With PET-MAD-S 1.6 (machine-learned potential), we obtain for tetragonal Ag8Tl (I4/mmm) a V/N of 18.3 Å³ per atom. With r2SCAN, we obtain for FeNi4PdSb (P4/mmm) a V/N of 13.6 Å³ per atom.